Calculated properties

hexagonal LuF3 [P63/m], on the lattice of NpF3 by HSEsol -> theoretical smallest direct gap 9.019 eV
SrSn3Ti4O12 [Amm2], at 4 GPa by r²SCAN -> theoretical smallest direct gap 1.275 eV
monoclinic K3Nb2S11 [C2/c] by DSH -> theoretical smallest direct gap 3.067 eV
B2NSb, isolated sheet, +1.5% biaxial strain in its plane by LAK -> theoretical smallest direct gap 0.412 eV
monoclinic Pb6SSeTe4 [Cm], -3% biaxial strain in the (100) plane by PBE0 -> theoretical smallest direct gap 1.568 eV
ScSbS [P4/nmm] by HSE12 (remark: doubtful) -> theoretical smallest direct gap 0.604 eV
tetragonal BeCdGeO4 [I-4] by evGW0@r2SCAN -> theoretical smallest direct gap 5.181 eV
Rb2Au6SnGe [R3m] by HSE06 -> theoretical smallest direct gap 0.296 eV